According to HSE06-D3(BJ)//r2SCAN+rVV10 with a CCSD(T) cluster correction, the reaction O-H* + SiHCl3 → O-SiCl3* + H2 (first ligand exchange) on a-SiO2 at a surface coverage of 4.1 OH/nm² (1.45 nm² supercell) (remark: r2SCAN+rVV10 missed its lab check on barriers; one patch of a glass that a learned potential made) has an activation energy from the adsorbed state of 1.49 eV, a transition-state energy relative to the separated reactants of 0.76 eV, a reverse energy barrier from the product state before desorption of 2.00 eV and an overall energy barrier including desorption (largest rise from any state to a subsequent one) of 1.49 eV.